Computed values

cubic Cd3 O4 Sr1 (space group Pm-3m) was studied in HSE06, where its net magnetic moment equals 0.00 μB/atom. tetragonal Ge1 La1 Sc1 (space group P4/nmm) was studied in r2SCAN, where its shear modulus equals 38 GPa and its Young's modulus equals 95 GPa. Within r2SCAN, the (013) surface of LiBa3GaP2H2S (space group Pmm2) (remark: may be polar) is found to have a surface energy of 0.53 J/m2. Within r2SCAN, cubic Li1 Mg1 Pt6 (space group Fm-3m) is found to have a density of 16.91 g/cm³, an energy above competing phases of 19 meV/atom, a cohesive energy of 5.19 eV/atom and a states at Fermi level of 0.73 per eV per atom. Cu6Ge2HI6Br (space group P3m1) was studied in r²SCAN with independent particles and HSE06's gap, where absorption reaches 1 per μm, where its photon energy at which absorption reaches 1 per μm equals 0.99 eV. Within r2SCAN, monoclinic Al1 Li5 Ni4 O12 Ti2 (space group C2) is found to have a formation energy of -2.29 eV/atom. the monoclinic Cl6 Na1 V1 (11-2) surface (space group C2/c) was studied in r²SCAN+rVV10 (remark: perhaps lowered by a distortion), where its surface energy equals 0.19 J/m2. orthorhombic Cu7 K5 O6 (space group Immm) was studied in HSE06, where its calculated band gap equals 2.29 eV.